Calculated properties

crystal & case & functional & remark & smallest bonded Mo–Mo distance [Å] & length of the longest molybdenum–molybdenum bond [Å] & substrate–adsorbate bond distance d(Mo–Zn) [Å] \\
\hline
pristine molybdenum (110) substrate & surface Mo atom (bonded to 10 Mo, and to Zn of the adsorbate; level with the adsorbate-free surface's top heavy atom; one of 3 alike) beside intact adsorbed ZnEt2, areal coverage of 0.89 per square nanometer & r2SCAN+rVV10 & at best metastable, as a reacted form is lower & 2.64 & 3.16 & 3.03 \\